First-principles data

HfZrO4 (Pc), C on O's site next to interstitial H, on the O site with 2 Hf + 2 Zr neighbours at a mean 2.19 Å, net spin 1 μB at charge 0 and 0 μB at charge -1, in a metastable form at charge 0
functional: r2SCAN
remark: one charge is never the lowest (negative U); the host also self-traps holes; such barriers missed their lab check, and real ones can be far lower
classical capture barrier from the configuration-coordinate curves (hole capture at charge -1): 0.24 eV
Marcus capture barrier (hole capture at charge -1): 0.16 eV

m-HfO$_2$, vacancy–C defect pair (Vac$_{O}$–C$_{O}$), on O bonded to 3 Hf at 2.08 Å on average and O bonded to 3 Hf at 2.08 Å on average, magnetization 1 μB per cell at charge +3 and 0 μB per cell at charge +2, not the lowest-energy form at charge +2
functional: DD-r2SCAN
remark: it has rearranged away from the named sites; one charge is never the lowest (negative U); such barriers missed their lab check, and real ones can be far lower
classical capture barrier from the configuration-coordinate curves (electron capture at charge +3): 1.67 eV
Marcus capture barrier (electron capture at charge +3): 0.77 eV